When the Liᵢ-Li_{Ga} associate in hexagonal GaN (charge 0, spin 1/2, about Cs symmetry, nucleus: Ga with 4 N at 1.94 to 1.95 Å, 4.36 Å from the atom with the most spin, mean of 2 alike) is calculated with DD-PBE0 on HSE06 geometries (remark: the isotropic part lacks core polarization), the A_iso(⁶⁹Ga) is -11.3 MHz and the ⁶⁹Ga anisotropic hyperfine parameter b (A∥ = a + 2b) is 1.12 MHz.